First-principles data

Formula & Symmetry & Method & Interband contribution to ε$_2$ at 0.5 eV & Interband contribution to ε$_2$ at 0.75 eV & Interband contribution to ε$_2$ at 1 eV & Interband contribution to ε$_2$ at 1.25 eV & Interband contribution to ε$_2$ at 1.5 eV & Interband contribution to ε$_2$ at 2 eV \\
\hline
Ba$_2$Pd$_3$InGa$_4$ & P$\bar{4}$m2 & r²SCAN & 92 & 49 & 37 & 25 & 21 & 15 \\